Simulation summary

Calculations on the reaction [C6H6N]* + Si2Cl6 → Cl* + [C6H6N]Si(SiCl3)Cl2 at a full inhibitor layer of aniline (bound by aniline → C6H6N* + ½ H2; 4.5 per nm²) on bare TiN(100) (1.78 nm² cell) with rev-vdW-DF2//r2SCAN+rVV10 (remark: not checked against measurements; its electronic state is in doubt; other bonds change too) yield an energy change of reaction from isolated reactants to adsorbed products of -0.56 eV. With rev-vdW-DF2//r2SCAN+rVV10, we obtain for the reaction Hf(NMe2)4 → HfC8H24N4(H)* (in which the surface's O-H bond parts, with what it took from the surface in brackets; Hf(NMe2)4 = tetrakis(dimethylamido)hafnium) at a full inhibitor layer of 1-octanethiol (bound by OctSH + OH* → C8H17S* + H2O; 4.2 per nm²), less one molecule per cell, on amorphous HfO2 with 6.7 OH per nm² (1.19 nm² cell) (remark: not checked against measurements; one patch of a glass that a learned potential made) an energy change of reaction from isolated reactants to adsorbed products of -1.32 eV. Calculations on the reaction [C6H9]* + RuO4 → [C6H9]O2RuO2* at a full inhibitor layer of 1-hexyne (bound by BuCCH → C6H9* + ½ H2; 6.3 per nm²), less one molecule per cell, on bare Ru(0001) (1.57 nm² cell) with rev-vdW-DF2//r2SCAN+rVV10 (remark: not checked against measurements) yield an energy change of reaction from isolated reactants to adsorbed products of -1.87 eV. Calculations on the reaction Ru(EtCp)(dmpd) → Ru(EtCp)* + dmpd* (Ru(EtCp)(dmpd) = (2,4-dimethylpentadienyl)(ethylcyclopentadienyl)ruthenium) on bare Pt(111) (1.07 nm² cell) with r2SCAN+rVV10 (remark: not checked against measurements; its electronic state is in doubt) yield an energy change of reaction from isolated reactants to adsorbed products of -3.48 eV. With optB88-vdW//r2SCAN+rVV10, we obtain for the reaction WOCl4 → WOCl3* + Cl* at a full inhibitor layer of butanethiol (bound by BuSH → C4H9S* + ½ H2; 6.1 per nm²), less one molecule per cell, on pristine W(110) (surface cell area 1.48 nm²) (remark: not checked against measurements; the inhibitors move aside, over an unknown barrier; the reference layer relaxed to a lower form) an energy change of reaction from isolated reactants to adsorbed products of -1.76 eV. With r2SCAN+rVV10, we obtain for the reaction [C4H7O2]* + Ru(tmm)(CO)3 → [C4H7O2]Ru(tmm)(CO)2* + CO (Ru(tmm)(CO)3 = tricarbonyl(trimethylenemethane)ruthenium) at a full inhibitor layer of butanoic acid (bound by nPrCOOH → C4H7O2* + ½ H2; 6.1 per nm²), less one molecule per cell, on bare Cu(111) (1.48 nm² cell) (remark: not checked against measurements) an energy change of reaction from isolated reactants to adsorbed products of 1.30 eV. Calculations on the reaction O-H* + Ru(EtCp)2 → O-Ru(EtCp)* + EtCpH (Ru(EtCp)2 = bis(ethylcyclopentadienyl)ruthenium) at a full inhibitor layer of (tert-butyl)(dimethylamino)dimethylsilane (bound by SiMe2(tBu)(NMe2) + H* → SiC6H15* + C2H7N; 2.1 per nm²) on amorphous SiO2 with 4.1 OH/nm² (surface cell area 1.45 nm²) with ωB97M-V//r2SCAN+rVV10 (remark: not checked against measurements; one patch of a glass that a learned potential made; the slab has a lower form) yield an energy change of reaction from isolated reactants to adsorbed products of 1.48 eV. With HSE06-D3(BJ)//r2SCAN+rVV10, we obtain for the reaction [C2H3O2]* + Ru(EtCp)2 → EtCp* + [C2H3O2]Ru(EtCp)* (Ru(EtCp)2 = bis(ethylcyclopentadienyl)ruthenium) at a full inhibitor layer of acetic acid (bound by AcOH + OH* → C2H3O2* + H2O; 4.1 per nm²), less one molecule per cell, on amorphous MoO3 with 4.1 OH per nm² (a model of molybdenum's native oxide) (1.46 nm² cell) (remark: not checked against measurements; a structure isn't fully relaxed; one patch of a glass that a learned potential made; the reference layer relaxed to a lower form) an energy change of reaction from isolated reactants to adsorbed products of 1.28 eV.